Relaxed structures from a DFT study of C on As's site next to Te on As's site in GaAs (F-43m)

They can include metastable forms and reference structures, such as a clean host or a free molecule. Learned potentials proposed many of the starting structures, and made any amorphous part.

A periodic cell (As126CGa128Te), relaxed in HSE06:
256
Lattice="-11.3671 11.3671 11.3671 11.3671 -11.3671 11.3671 11.3671 11.3671 -11.3671" pbc="T T T"
Ga 11.37 8.526 -8.526
Ga 8.525 11.37 -8.526
As 7.12 7.12 -7.119
As 12.789 7.104 -7.104
As 9.951 9.952 -7.106
As 7.104 12.79 -7.104
Ga 11.373 5.687 -5.678
Ga 8.539 8.539 -5.675
Ga 5.686 11.373 -5.678
Ga 5.782 5.783 -5.57
As 12.791 4.27 -4.253
As 9.949 7.105 -4.257
As 7.104 9.949 -4.257
As 4.27 12.791 -4.253
As 7.122 4.242 -4.241
As 4.242 7.122 -4.241
Ga 11.367 2.842 -2.843
Ga 17.052 2.843 -2.842
Ga 8.538 5.684 -2.824
Ga 14.207 5.7 -2.823
Ga 5.684 8.538 -2.824
Ga 11.369 8.53 -2.831
Ga 2.842 11.367 -2.843
Ga 8.529 11.37 -2.831
Ga 5.7 14.207 -2.823
Ga 2.843 17.052 -2.842
As 12.786 1.421 -1.422
As 4.252 4.252 -1.421
As 9.952 4.26 -1.413
As 15.629 4.265 -1.418
As 7.103 7.103 -1.419
As 12.792 7.13 -1.391
As 9.948 9.949 -1.413
As 4.26 9.952 -1.413
As 1.42 12.787 -1.422
As 7.13 12.792 -1.391
As 4.264 15.629 -1.418
Ga 11.36 0.002 -0.004
Ga 2.826 2.826 -0.003
Ga 8.505 2.84 -0.016
Ga 14.207 2.845 0
Ga 19.886 2.842 -0.001
Ga 5.679 5.679 -0.003
Ga 11.37 5.689 0.008
Ga 2.84 8.505 -0.016
Ga 8.526 8.526 0.004
Ga 0.001 11.36 -0.004
Ga 5.689 11.37 0.008
Ga 11.36 11.361 0.031
Ga 2.844 14.207 0
Ga 2.841 19.886 -0.001
As 12.783 -1.419 1.418
As 4.26 1.418 1.419
As 9.933 1.422 1.411
As 15.636 1.421 1.412
As 1.417 4.26 1.419
As 7.1 4.262 1.419
As 12.788 4.263 1.425
As 18.465 4.265 1.421
As 4.262 7.1 1.419
As 9.946 7.106 1.424
As 15.619 7.112 1.429
As 1.422 9.933 1.411
As 7.106 9.947 1.424
As -1.42 12.783 1.418
As 4.263 12.789 1.425
As 1.42 15.636 1.412
As 7.112 15.619 1.429
As 4.265 18.465 1.421
Ga 11.35 -2.831 2.842
Ga 17.044 -2.824 2.84
Ga 2.844 -0.006 2.843
Ga 8.516 0.003 2.839
Ga 14.205 0.007 2.833
Ga -0.006 2.844 2.843
Ga 5.679 2.842 2.84
Ga 11.359 2.843 2.837
Ga 17.047 2.844 2.842
Ga 2.841 5.679 2.84
Ga 8.524 5.687 2.841
Ga 0.003 8.517 2.839
Ga 5.687 8.525 2.841
Ga 11.36 8.545 2.837
Ga -2.831 11.35 2.842
Ga 2.842 11.359 2.837
Ga 8.545 11.361 2.836
Ga 0.007 14.205 2.833
Ga -2.825 17.044 2.84
Ga 2.843 17.048 2.842
Ga 14.2 5.691 2.852
Ga 5.69 14.201 2.852
As 12.756 -4.254 4.275
As 4.27 -1.431 4.261
As 9.934 -1.415 4.265
As 15.627 -1.41 4.262
As 1.424 1.424 4.262
As 7.099 1.422 4.263
As 12.784 1.422 4.262
As -1.431 4.27 4.261
As 4.269 4.269 4.264
As 9.944 4.263 4.262
As 15.628 4.264 4.263
As 1.422 7.099 4.263
As 7.125 7.125 4.265
As 12.785 7.118 4.263
As -1.415 9.934 4.265
As 4.263 9.944 4.262
As 9.999 9.999 4.268
As -4.254 12.757 4.275
As 1.422 12.784 4.263
As 7.118 12.785 4.263
As -1.411 15.627 4.262
As 4.263 15.628 4.263
Ga 5.686 -5.686 5.686
Ga 2.843 -2.841 5.687
Ga 8.521 -2.849 5.684
Ga 14.203 -2.832 5.671
Ga 0.004 0.005 5.687
Ga 5.681 -0.003 5.684
Ga 11.36 0.002 5.685
Ga -2.841 2.843 5.687
Ga 2.846 2.846 5.684
Ga 8.524 2.842 5.683
Ga 14.212 2.842 5.686
Ga -5.687 5.686 5.686
Ga -0.003 5.681 5.684
Ga 5.696 5.696 5.681
Ga 11.372 5.689 5.676
Ga -2.85 8.521 5.684
Ga 2.841 8.524 5.682
Ga 8.564 8.564 5.675
Ga 0.001 11.36 5.685
Ga 5.689 11.372 5.676
Ga -2.832 14.203 5.671
Ga 2.842 14.213 5.686
As 4.262 -4.263 7.107
As 9.944 -4.27 7.102
As 1.421 -1.419 7.108
As 7.099 -1.425 7.107
As 12.784 -1.422 7.105
As -1.42 1.421 7.108
As 4.26 1.419 7.106
As 9.935 1.418 7.112
As -4.263 4.262 7.107
As 1.419 4.26 7.106
As 7.105 4.264 7.104
As 12.789 4.264 7.101
As -1.426 7.099 7.107
As 4.263 7.105 7.104
As 9.951 7.112 7.096
As 15.626 7.105 7.103
As -4.271 9.944 7.102
As 1.418 9.936 7.112
As 7.112 9.951 7.096
As -1.422 12.784 7.105
As 4.264 12.79 7.101
As 7.105 15.626 7.103
Ga 8.517 -5.685 8.527
Ga 14.198 -5.745 8.489
Ga 11.363 -2.851 8.522
Ga 5.676 -2.841 8.532
Ga 2.834 0.007 8.535
Ga 8.509 -0.004 8.538
Ga 0.007 2.834 8.535
Ga 5.684 2.838 8.525
Ga 11.371 2.84 8.517
Ga -2.842 5.676 8.532
Ga 2.838 5.685 8.525
Ga 8.53 5.69 8.515
Ga -5.686 8.518 8.527
Ga -0.004 8.51 8.538
Ga 5.689 8.53 8.515
Ga 11.373 8.566 8.48
Ga -2.851 11.363 8.522
Ga 2.84 11.372 8.517
Ga 8.566 11.373 8.48
Ga -5.745 14.198 8.489
As 9.938 -7.107 9.946
As 7.098 -4.262 9.949
As 12.789 -4.293 9.918
As 9.942 -1.427 9.947
As 4.257 4.257 9.942
As 9.953 4.266 9.933
As -4.263 7.099 9.949
As 7.107 7.107 9.94
As 12.784 7.127 9.92
As -7.108 9.938 9.946
As -1.427 9.942 9.947
As 4.266 9.954 9.933
As 9.95 9.951 9.936
As -4.293 12.789 9.918
As 7.127 12.784 9.92
As 4.25 -1.422 9.952
As 1.419 1.419 9.966
As 7.077 1.412 9.97
As -1.422 4.25 9.952
As 1.412 7.078 9.97
Ga 8.541 2.834 11.345
Ga 5.68 5.68 11.345
Ga 11.372 5.696 11.35
Ga 2.834 8.542 11.345
Ga 5.696 11.373 11.35
Ga 5.675 -5.676 11.374
Ga 11.362 -5.689 11.362
Ga 2.829 -2.794 11.421
Ga 8.515 -2.841 11.371
Ga 5.635 -0.007 11.402
Ga -2.795 2.83 11.42
Ga 2.849 2.849 11.384
Ga -0.008 5.635 11.402
Ga -5.676 5.675 11.374
Ga -2.842 8.516 11.371
Ga 8.53 8.53 11.357
Ga -5.69 11.362 11.362
As 9.944 -9.946 12.786
As 9.942 -4.264 12.785
As 7.092 -1.419 12.795
As 4.169 1.377 12.846
As 1.377 4.17 12.846
As 7.128 4.271 12.76
As -1.42 7.092 12.795
As 4.271 7.128 12.76
As 9.948 7.108 12.782
As -9.946 9.945 12.786
As -4.264 9.942 12.785
As 7.107 9.948 12.782
As 1.429 -1.351 12.863
As -1.352 1.43 12.862
Ga 5.782 2.72 14.079
Ga 2.72 5.782 14.079
Ga 8.507 -5.67 14.21
Ga 5.632 -2.8 14.218
Ga -2.8 5.633 14.218
Ga -5.67 8.508 14.21
Ga 2.586 0.214 14.465
Ga 0.213 2.587 14.465
As 7.076 -4.24 15.626
As 4.181 -1.361 15.616
C 1.383 1.384 15.639
As -1.361 4.182 15.616
Te 4.207 4.208 15.648
As -4.24 7.076 15.626
Ga 0.193 0.194 16.816
Ga 2.473 2.473 16.94
Ga 2.84 -2.824 17.061
Ga 5.645 -0.027 17.051
Ga -2.825 2.84 17.061
Ga -0.028 5.645 17.051
As 1.398 -1.359 18.401
As -1.36 1.399 18.401
As 4.188 1.407 18.417
As 1.406 4.188 18.417
Ga 2.832 -0.029 19.882
Ga -0.03 2.832 19.882
As 1.414 1.415 21.299
Ga 0.001 0.002 22.729

A periodic cell (As126CGa128Te), relaxed in DD-r2SCAN (8.6% exact exchange):
256
Lattice="-11.3151 11.3151 11.3151 11.3151 -11.3151 11.3151 11.3151 11.3151 -11.3151" pbc="T T T"
Ga 11.318 8.487 -8.486
Ga 8.486 11.319 -8.486
As 7.088 7.089 -7.086
As 12.731 7.072 -7.071
As 9.906 9.907 -7.073
As 7.072 12.732 -7.071
Ga 11.321 5.661 -5.652
Ga 5.66 11.322 -5.652
Ga 8.5 8.501 -5.649
Ga 5.758 5.759 -5.542
As 7.091 4.224 -4.221
As 12.732 4.251 -4.233
As 4.223 7.091 -4.221
As 9.903 7.073 -4.238
As 7.072 9.904 -4.238
As 4.25 12.733 -4.233
Ga 11.315 2.83 -2.829
Ga 16.974 2.831 -2.829
Ga 8.5 5.659 -2.811
Ga 14.142 5.674 -2.811
Ga 5.658 8.5 -2.81
Ga 11.318 8.491 -2.818
Ga 2.829 11.316 -2.829
Ga 8.491 11.318 -2.818
Ga 5.673 14.143 -2.811
Ga 2.83 16.975 -2.829
As 12.728 1.415 -1.415
As 4.233 4.233 -1.415
As 9.907 4.241 -1.406
As 15.558 4.246 -1.411
As 7.07 7.071 -1.412
As 12.733 7.098 -1.385
As 4.24 9.908 -1.406
As 9.903 9.903 -1.407
As 1.414 12.729 -1.415
As 7.097 12.734 -1.385
As 4.245 15.558 -1.411
Ga 11.308 0.002 -0.004
Ga 2.814 2.814 -0.003
Ga 8.467 2.828 -0.015
Ga 14.142 2.832 0
Ga 19.795 2.829 -0.001
Ga 5.653 5.654 -0.003
Ga 11.318 5.664 0.008
Ga 2.827 8.467 -0.015
Ga 8.487 8.488 0.004
Ga 0.002 11.309 -0.004
Ga 5.663 11.319 0.008
Ga 11.309 11.309 0.03
Ga 2.831 14.143 0
Ga 2.828 19.795 -0.001
As 12.724 -1.412 1.412
As 4.24 1.412 1.413
As 9.888 1.416 1.405
As 15.564 1.415 1.406
As 1.411 4.241 1.413
As 7.068 4.243 1.413
As 12.73 4.244 1.419
As 18.381 4.246 1.415
As 4.242 7.068 1.413
As 9.901 7.074 1.417
As 1.416 9.888 1.405
As 7.073 9.902 1.417
As -1.413 12.725 1.412
As 4.243 12.731 1.419
As 1.414 15.565 1.406
As 4.245 18.381 1.415
Ga 11.297 -2.816 2.828
Ga 16.966 -2.811 2.828
Ga 2.831 -0.006 2.83
Ga 8.477 0.004 2.826
Ga 14.14 0.007 2.82
Ga -0.006 2.832 2.83
Ga 5.653 2.829 2.827
Ga 11.307 2.83 2.824
Ga 16.969 2.831 2.829
Ga 2.829 5.654 2.827
Ga 8.486 5.661 2.828
Ga 14.136 5.665 2.839
Ga 0.003 8.478 2.826
Ga 5.661 8.486 2.828
Ga 11.308 8.506 2.824
Ga -2.817 11.298 2.828
Ga 2.83 11.308 2.824
Ga 8.505 11.309 2.824
Ga 0.007 14.141 2.82
Ga 5.664 14.137 2.839
Ga -2.812 16.967 2.828
Ga 2.831 16.97 2.829
As 4.25 -1.424 4.242
As 9.888 -1.407 4.246
As 15.556 -1.403 4.243
As 1.417 1.418 4.242
As 7.067 1.416 4.244
As 12.726 1.416 4.243
As 9.899 4.244 4.243
As 15.557 4.245 4.244
As -1.424 4.251 4.242
As 4.25 4.25 4.244
As 1.415 7.067 4.244
As 7.092 7.093 4.246
As 12.726 7.085 4.244
As -1.408 9.889 4.246
As 4.243 9.899 4.243
As 9.952 9.953 4.248
As 1.416 12.726 4.243
As 7.085 12.727 4.244
As -1.404 15.556 4.243
As 4.244 15.557 4.244
As 12.698 -4.233 4.256
As -4.233 12.698 4.256
Ga 14.138 -2.819 5.646
Ga 8.525 8.525 5.649
Ga -2.819 14.139 5.646
Ga 5.66 -5.66 5.66
Ga 2.83 -2.827 5.661
Ga 8.482 -2.836 5.658
Ga 0.005 0.005 5.661
Ga 5.655 -0.002 5.659
Ga 11.308 0.002 5.659
Ga -2.828 2.831 5.661
Ga 2.833 2.834 5.658
Ga 8.485 2.829 5.657
Ga 14.147 2.83 5.66
Ga -5.661 5.66 5.66
Ga -0.003 5.656 5.659
Ga 5.67 5.671 5.655
Ga 11.32 5.664 5.65
Ga -2.837 8.482 5.658
Ga 2.828 8.486 5.657
Ga 0.001 11.309 5.659
Ga 5.663 11.32 5.65
Ga 2.829 14.148 5.66
As 9.898 -4.25 7.07
As 4.242 -4.243 7.074
As 1.415 -1.412 7.075
As 7.067 -1.418 7.074
As 12.725 -1.415 7.072
As -1.413 1.415 7.075
As 4.241 1.413 7.073
As 9.89 1.412 7.08
As -4.244 4.243 7.074
As 1.412 4.241 7.073
As 7.072 4.245 7.072
As 12.731 4.245 7.068
As -1.419 7.068 7.074
As 4.244 7.073 7.072
As 9.905 7.08 7.064
As 15.555 7.073 7.071
As -4.251 9.899 7.07
As 1.411 9.891 7.08
As 7.079 9.906 7.064
As -1.415 12.726 7.072
As 4.244 12.732 7.068
As 7.072 15.555 7.071
Ga 11.321 8.527 8.442
Ga 8.526 11.321 8.442
Ga 8.479 -5.659 8.488
Ga 14.133 -5.718 8.451
Ga 5.65 -2.828 8.492
Ga 11.311 -2.837 8.483
Ga 2.821 0.008 8.496
Ga 8.471 -0.003 8.499
Ga 0.007 2.822 8.495
Ga 5.659 2.826 8.486
Ga 11.32 2.828 8.478
Ga -2.829 5.651 8.492
Ga 2.825 5.659 8.486
Ga 8.491 5.664 8.476
Ga -5.66 8.479 8.488
Ga -0.004 8.472 8.499
Ga 5.663 8.492 8.476
Ga -2.838 11.311 8.483
Ga 2.827 11.32 8.478
Ga -5.718 14.134 8.451
As 9.892 -7.074 9.902
As 12.73 -4.272 9.873
As 7.066 -4.242 9.903
As 4.231 -1.416 9.906
As 9.897 -1.42 9.901
As 1.412 1.413 9.92
As 7.046 1.407 9.924
As -1.416 4.231 9.906
As 4.238 4.239 9.896
As 9.909 4.247 9.888
As 1.406 7.046 9.924
As -4.243 7.067 9.903
As 7.075 7.075 9.895
As 12.726 7.095 9.876
As -7.075 9.893 9.902
As -1.42 9.898 9.901
As 4.247 9.909 9.888
As 9.905 9.905 9.89
As -4.273 12.731 9.873
As 7.094 12.726 9.876
Ga 11.31 -5.663 11.31
Ga 5.649 -5.65 11.322
Ga 8.477 -2.828 11.319
Ga 5.61 -0.008 11.349
Ga 2.836 2.836 11.331
Ga 8.503 2.822 11.292
Ga -5.65 5.65 11.322
Ga -0.008 5.611 11.348
Ga 5.654 5.655 11.293
Ga 11.32 5.67 11.298
Ga -2.829 8.478 11.319
Ga 2.821 8.504 11.292
Ga 8.491 8.491 11.305
Ga -5.663 11.311 11.31
Ga 5.67 11.321 11.298
Ga 2.816 -2.782 11.368
Ga -2.782 2.817 11.368
As 9.899 -9.9 12.728
As 4.233 -4.235 12.738
As 9.897 -4.244 12.727
As 7.06 -1.413 12.736
As -4.235 4.234 12.738
As 7.096 4.252 12.701
As -1.413 7.061 12.736
As 4.251 7.097 12.701
As 9.903 7.076 12.723
As -9.9 9.9 12.728
As -4.245 9.897 12.727
As 7.075 9.903 12.723
As 1.422 -1.346 12.802
As -1.347 1.423 12.802
As 4.152 1.371 12.785
As 1.371 4.153 12.785
Ga 5.757 2.706 14.013
Ga 2.706 5.758 14.013
Ga 8.469 -5.644 14.145
Ga -5.644 8.469 14.145
Ga 5.608 -2.787 14.153
Ga -2.788 5.608 14.153
Ga 2.578 0.21 14.396
Ga 0.21 2.578 14.396
As 4.164 -1.355 15.545
As -1.356 4.165 15.545
As 7.044 -4.22 15.555
C 1.376 1.377 15.567
Te 4.19 4.19 15.576
As -4.221 7.045 15.555
Ga 0.19 0.191 16.742
Ga 2.463 2.464 16.865
Ga 2.827 -2.812 16.983
Ga 5.62 -0.026 16.974
Ga -2.812 2.827 16.983
Ga -0.027 5.621 16.974
As 1.393 -1.354 18.319
As -1.355 1.393 18.319
As 4.17 1.4 18.335
As 1.399 4.17 18.335
Ga 2.819 -0.029 19.793
Ga -0.03 2.82 19.793
As 1.408 1.409 21.203
Ga 0.001 0.002 22.626

A periodic cell (As126CGa128Te), relaxed in r2SCAN:
256
Lattice="-11.3357 11.3357 11.3357 11.3357 -11.3357 11.3357 11.3357 11.3357 -11.3357" pbc="T T T"
Ga 11.339 8.502 -8.502
Ga 8.502 11.339 -8.502
As 7.101 7.102 -7.099
As 12.754 7.085 -7.084
As 9.925 9.925 -7.086
As 7.085 12.755 -7.084
Ga 11.342 5.671 -5.662
Ga 8.516 8.517 -5.659
Ga 5.671 11.342 -5.662
Ga 5.769 5.77 -5.552
As 7.104 4.231 -4.228
As 12.755 4.259 -4.241
As 4.231 7.105 -4.228
As 9.922 7.086 -4.245
As 7.085 9.922 -4.245
As 4.258 12.756 -4.241
Ga 11.336 2.835 -2.835
Ga 17.005 2.836 -2.834
Ga 8.515 5.669 -2.815
Ga 14.168 5.684 -2.816
Ga 5.669 8.516 -2.815
Ga 11.338 8.507 -2.823
Ga 2.834 11.336 -2.835
Ga 8.506 11.339 -2.823
Ga 5.684 14.168 -2.816
Ga 2.835 17.005 -2.834
As 12.751 1.417 -1.418
As 4.24 4.241 -1.417
As 9.926 4.249 -1.408
As 15.586 4.253 -1.414
As 7.083 7.084 -1.414
As 12.756 7.111 -1.388
As 4.248 9.926 -1.408
As 9.921 9.922 -1.409
As 1.417 12.752 -1.418
As 7.11 12.757 -1.388
As 4.253 15.587 -1.414
Ga 11.328 0.002 -0.004
Ga 2.819 2.819 -0.003
Ga 8.482 2.833 -0.015
Ga 14.168 2.837 0
Ga 19.831 2.834 -0.001
Ga 5.664 5.664 -0.003
Ga 11.339 5.674 0.008
Ga 2.832 8.483 -0.015
Ga 8.503 8.503 0.004
Ga 0.002 11.329 -0.004
Ga 5.673 11.34 0.008
Ga 11.329 11.33 0.03
Ga 2.836 14.168 0
Ga 2.834 19.831 -0.001
As 12.747 -1.414 1.414
As 4.248 1.414 1.416
As 9.906 1.419 1.408
As 15.593 1.417 1.408
As 1.414 4.249 1.416
As 7.081 4.251 1.415
As 12.753 4.252 1.421
As 18.414 4.254 1.417
As 4.25 7.081 1.415
As 9.919 7.087 1.42
As 1.418 9.906 1.408
As 7.086 9.92 1.42
As -1.415 12.748 1.414
As 4.251 12.754 1.421
As 1.417 15.593 1.408
As 4.253 18.415 1.417
Ga 11.318 -2.822 2.834
Ga 16.997 -2.816 2.833
Ga 2.836 -0.006 2.835
Ga 8.493 0.004 2.831
Ga 14.166 0.008 2.825
Ga -0.006 2.837 2.835
Ga 5.663 2.834 2.833
Ga 11.328 2.835 2.829
Ga 17 2.836 2.835
Ga 2.834 5.664 2.833
Ga 8.501 5.672 2.833
Ga 14.162 5.675 2.844
Ga 0.003 8.493 2.831
Ga 5.671 8.502 2.833
Ga 11.329 8.521 2.829
Ga -2.822 11.318 2.834
Ga 2.835 11.329 2.829
Ga 8.521 11.33 2.829
Ga 0.007 14.166 2.825
Ga 5.675 14.162 2.844
Ga -2.817 16.998 2.833
Ga 2.836 17.001 2.835
As 4.258 -1.427 4.249
As -1.427 4.259 4.249
As 12.72 -4.24 4.264
As 9.906 -1.41 4.253
As 15.584 -1.406 4.251
As 1.42 1.421 4.25
As 7.079 1.419 4.251
As 12.749 1.419 4.251
As 4.258 4.258 4.252
As 9.917 4.252 4.251
As 15.585 4.252 4.252
As 1.418 7.08 4.251
As 7.105 7.106 4.253
As 12.75 7.099 4.252
As -1.41 9.907 4.253
As 4.251 9.917 4.251
As 9.971 9.971 4.256
As -4.241 12.721 4.264
As 1.418 12.75 4.251
As 7.098 12.75 4.252
As -1.406 15.585 4.251
As 4.252 15.586 4.252
Ga 5.67 -5.67 5.67
Ga 2.835 -2.832 5.671
Ga 8.497 -2.841 5.669
Ga 14.164 -2.824 5.656
Ga 0.005 0.005 5.672
Ga 5.665 -0.002 5.669
Ga 11.329 0.002 5.67
Ga -2.833 2.836 5.671
Ga 2.838 2.839 5.668
Ga 8.501 2.834 5.667
Ga 14.173 2.835 5.67
Ga -5.671 5.671 5.67
Ga -0.003 5.666 5.669
Ga 5.68 5.681 5.665
Ga 11.34 5.674 5.66
Ga -2.842 8.498 5.669
Ga 2.834 8.501 5.667
Ga 8.54 8.541 5.659
Ga 0.001 11.329 5.67
Ga 5.673 11.341 5.66
Ga -2.824 14.164 5.656
Ga 2.834 14.174 5.67
As 4.25 -4.251 7.087
As 9.916 -4.258 7.083
As 1.417 -1.415 7.088
As 7.08 -1.421 7.087
As 12.748 -1.417 7.085
As -1.416 1.418 7.088
As 4.249 1.415 7.086
As 9.908 1.415 7.093
As 1.415 4.249 7.086
As -4.252 4.251 7.087
As 7.085 4.252 7.085
As 12.754 4.253 7.081
As -1.421 7.08 7.087
As 4.252 7.086 7.085
As 9.923 7.092 7.076
As 15.583 7.086 7.084
As -4.259 9.917 7.083
As 1.414 9.909 7.093
As 7.092 9.924 7.076
As -1.418 12.749 7.085
As 4.252 12.755 7.081
As 7.085 15.583 7.084
Ga 8.494 -5.669 8.503
Ga 14.159 -5.728 8.466
Ga 5.661 -2.833 8.508
Ga 11.331 -2.843 8.499
Ga 2.826 0.008 8.511
Ga 8.486 -0.003 8.514
Ga 0.007 2.827 8.511
Ga 5.669 2.831 8.501
Ga 11.34 2.833 8.494
Ga -2.834 5.661 8.508
Ga 2.83 5.67 8.501
Ga 8.507 5.674 8.492
Ga -5.67 8.495 8.503
Ga -0.004 8.487 8.514
Ga 5.674 8.507 8.492
Ga 11.341 8.543 8.457
Ga -2.843 11.332 8.499
Ga 2.832 11.341 8.494
Ga 8.542 11.342 8.457
Ga -5.729 14.159 8.466
As 9.91 -7.087 9.92
As 7.079 -4.25 9.921
As 12.753 -4.28 9.891
As 4.239 -1.418 9.923
As 9.915 -1.422 9.919
As 1.415 1.415 9.938
As 7.058 1.409 9.942
As -1.419 4.239 9.923
As 4.246 4.246 9.914
As 9.927 4.255 9.905
As -4.251 7.08 9.921
As 1.409 7.059 9.942
As 7.088 7.088 9.912
As 12.749 7.108 9.893
As -7.088 9.911 9.92
As -1.423 9.916 9.919
As 4.254 9.927 9.905
As 9.923 9.924 9.908
As 7.107 12.75 9.893
As -4.28 12.754 9.891
Ga 5.659 -5.66 11.342
Ga 11.331 -5.673 11.331
Ga 8.492 -2.833 11.339
Ga 8.519 2.827 11.313
Ga -5.661 5.66 11.342
Ga 5.664 5.665 11.313
Ga 11.341 5.681 11.319
Ga -2.834 8.493 11.339
Ga 2.826 8.519 11.313
Ga 8.506 8.507 11.326
Ga -5.674 11.332 11.331
Ga 5.68 11.342 11.319
Ga 2.822 -2.787 11.388
Ga 5.62 -0.008 11.369
Ga -2.787 2.822 11.388
Ga 2.841 2.841 11.352
Ga -0.009 5.621 11.369
As 7.109 4.26 12.724
As 4.259 7.11 12.724
As 9.921 7.088 12.747
As 7.088 9.921 12.747
As 9.917 -9.918 12.751
As 9.915 -4.252 12.75
As 4.241 -4.243 12.761
As 7.073 -1.415 12.759
As 1.425 -1.348 12.826
As -1.349 1.426 12.826
As 4.159 1.373 12.809
As -4.243 4.241 12.761
As 1.373 4.16 12.809
As -1.416 7.074 12.759
As -9.919 9.918 12.751
As -4.252 9.915 12.75
Ga 5.768 2.711 14.038
Ga 2.71 5.769 14.038
Ga 8.484 -5.654 14.171
Ga 5.618 -2.792 14.179
Ga -2.793 5.618 14.179
Ga -5.655 8.485 14.171
Ga 2.582 0.211 14.422
Ga 0.21 2.583 14.422
As 7.057 -4.228 15.583
As 4.171 -1.358 15.573
C 1.379 1.379 15.595
As -1.358 4.172 15.573
Te 4.197 4.198 15.605
As -4.228 7.057 15.583
Ga 0.191 0.192 16.773
Ga 2.467 2.468 16.895
Ga 2.832 -2.817 17.014
Ga 5.63 -0.027 17.005
Ga -2.817 2.833 17.014
Ga -0.027 5.631 17.005
As 1.395 -1.356 18.352
As -1.357 1.396 18.352
As 4.177 1.402 18.368
As 1.402 4.178 18.368
Ga 2.824 -0.029 19.829
Ga -0.03 2.825 19.829
As 1.411 1.411 21.241
Ga 0.001 0.002 22.667
